{"formula": "Ta6MnAl6", "sg": "R-3m", "xc": "r²SCAN", "mean atomic volume [Å^3/atom]": 15.9}